Computed values

We ran DFT-PBE on LiAsSe₂ (space group C2/m) and found that its directional harmonic mean hole mass ⟨1/m_h*⟩⁻¹ is 0.360 m_0. We ran GFN1-xTB (tight binding) on alpha-Si3N4 (space group P31c) (-0.8% biaxial strain in the (0001) plane) and found that its strain energy per atom is 1.619 meV atom⁻¹ and its mean in-plane stress σ_∥ (positive = tensile) is -2.807 GPa. When the Au-Ag-In compound AuAg₁₂In₃ (space group Pmmm) (under uniaxial strain of +0.8% in the [010] direction) is calculated with DFT-PBEsol, the average DOS within approximately ±0.4 eV of the Fermi level is 0.288 states/eV per atom, the strain energy per atom is 0.318 meV atom⁻¹ and the axial stress under uniaxial loading (tensile positive) is 0.693 GPa. When Ge3BiGaTe6 (space group R3m) is calculated with rev-vdW-DF2, the theoretical E_gap is 0.00 eV. We ran DFT (LDA) on TiSi₄C₅ (space group R3m) (pressurized to 4 GPa) and found that its average volume per atom is 10.5 Å3/atom. We ran DFT-PBEsol on ordered Zr₀.₇₅Hf₀.₂₅O₂ (space group Amm2) and found that its calculated density is 7.285 g/cm^3, its ⟨d_NN⟩ is 2.071 Å, its a is 3.579 Å, its unit cell dimension b is 7.155 Å, its unit cell dimension c is 10.33 Å and its mean distance between the hafnium site and the 4 closest atoms is 2.062 Å. We ran DFT-PBE on Ga₂ScN₃ (gallium scandium nitride) (space group P6₃mc) (under uniaxial strain of +0.8% in the [112̄0] direction) and found that its average volume per atom is 12.8 Å3/atom. When rutile SnO2 (space group P42/mnm) is calculated with SevenNet-l3i5+D3(BJ) (machine-learned potential), the minimum optical phonon frequency ω_min at the Γ point (imaginary modes negative) is 98.59 cm⁻¹.